Simulation summary

Tl₅InS₄ (C2/m, #12), atomically thin sheet, 1-layer-thick film; LDA; electron affinity: 4.22 eV
HgGeSe (010) (P2₁/m, #11), 4.0 Å thick; HSE06; electron affinity: 3.65 eV